Within DFT (PBEsol), Cd₂ZnTe₃ (Imm2) (under uniaxial strain of +1.5% in the [001] direction, other dimensions fixed) is found to have a mean distance to the nearest neighbour of 2.703 Å, a shortest distance from Zn to its first shell of neighbours of 2.639 Å and a longest distance from Zn to its first shell of neighbours of 2.673 Å.

pentamolybdenum trisilicide (I4/mcm) (using the Ta₅Si₃ cell parameters) was studied in DFT (PBE), where its mean distance to the nearest neighbour equals 2.568 Å and its mean distance from the Mo site to its first shell of neighbours equals 2.866 Å.

Within DFT (r2SCAN), Pb₃Si₅ (C222) (using the Pb₃Ge₅ cell parameters) is found to have a mean distance to the nearest neighbour of 2.692 Å and a mean distance from the Si site to its first shell of neighbours of 2.502 Å.

Si₁₁C (Cm) (shear strain of +3% between the [010] and [001] directions) was studied in DFT (r2SCAN), where its mean distance to the nearest neighbour equals 2.202 Å, its shortest distance from Si to its first shell of neighbours equals 1.976 Å and its longest distance from Si to its first shell of neighbours equals 2.443 Å.

HfNF (P-1) (+2% biaxial strain in (001), no Poisson relaxation) was studied in DFT (PBE), where its mean distance to the nearest neighbour equals 2.084 Å, its shortest distance from F to its first shell of neighbours equals 2.111 Å and its longest distance from F to its first shell of neighbours equals 2.478 Å.

Within DFT (PBE), BaAl2HfO6 (Imm2) (on the lattice of SrAl2HfO6) is found to have a mean distance to the nearest neighbour of 1.972 Å and a mean distance from the Ba site to its 5 nearest neighbours of 2.549 Å.

MgTi₄O₈ (R-3m) (+1.5% biaxial strain in (0001), no Poisson relaxation) was studied in DFT (PBEsol), where its mean distance to the nearest neighbour equals 2.009 Å, its shortest distance from Mg to its first shell of neighbours equals 2.169 Å and its longest distance from Mg to its first shell of neighbours equals 2.169 Å.

Within DFT (PBEsol), HgB₂CSn (Pmn2₁) (using the HgB₂CGe cell parameters) is found to have a mean distance to the nearest neighbour of 1.950 Å and a mean distance from the Sn site to its 4 nearest neighbours of 2.394 Å.

K₂Li₃GaO₄ (P2₁/c) (+1.6% biaxial strain in (001), no Poisson relaxation) was studied in DFT (PBE), where its mean distance to the nearest neighbour equals 2.087 Å, its shortest distance from K to its first shell of neighbours equals 2.751 Å and its longest distance from K to its first shell of neighbours equals 3.103 Å.

In₂GaAlSe₆ (R3) (under uniaxial strain of -1.5% in the [11-20] direction, other dimensions fixed) was studied in DFT (PBE), where its mean distance to the nearest neighbour equals 2.590 Å, its shortest distance from In to its first shell of neighbours equals 2.680 Å and its longest distance from In to its first shell of neighbours equals 2.927 Å.

NbSiC2 (R3m) (+3.6% shear strain between [11-20] and [1-100]) was studied in DFT (PBE), where its mean distance to the nearest neighbour equals 1.958 Å, its shortest distance from C to its first shell of neighbours equals 1.913 Å and its longest distance from C to its first shell of neighbours equals 2.064 Å.

Within DFT (PBEsol), FeMoSi₂ (P2₁) (+2% biaxial strain in (001), no Poisson relaxation) is found to have a mean distance to the nearest neighbour of 2.351 Å, a shortest distance from Mo to its first shell of neighbours of 2.460 Å and a longest distance from Mo to its first shell of neighbours of 2.912 Å.

Within DFT (PBEsol), gallium oxide (R-3c) (using the Fe₂O₃ cell parameters) is found to have a mean distance to the nearest neighbour of 1.834 Å and a mean distance from the Ga site to its 6 nearest neighbours of 1.906 Å.

CdHg5Te6 (P31m) (+1.5% shear strain between [1-100] and [0001]) was studied in DFT (PBEsol), where its mean distance to the nearest neighbour equals 2.818 Å, its shortest distance from Hg to its first shell of neighbours equals 2.818 Å and its longest distance from Hg to its first shell of neighbours equals 2.827 Å.

Within DFT (PBE), an isolated sheet of cadmium bromide (-0.75% in-plane biaxial strain) is found to have a mean distance to the nearest neighbour of 2.812 Å, a height between the outermost atoms of 3.164 Å, a shortest distance from Br to its first shell of neighbours of 2.812 Å and a longest distance from Br to its first shell of neighbours of 2.812 Å.

Within DFT (PBE), an isolated sheet of PtSSe is found to have a mean distance to the nearest neighbour of 2.456 Å, a height between the outermost atoms of 2.546 Å, a lattice constant a of 3.659 Å and a mean distance from the Pt site to its 6 nearest neighbours of 2.467 Å.